Computed values

5-atom Zn nanocluster on a single-layer 1T-SnS₂ nanosheet, lowest-energy geometry found, no chemical reaction with the support by r2SCAN+rVV10 (remark: this method missed its lab check; rests on an intact structure that is metastable against reacting with the surface) → energy per atom relative to the bulk metal 0.85 eV, binding energy per atom against free atoms (positive if bound) 0.83 eV, energy to split into adsorbed clusters of 3 and 2 atoms 0.10 eV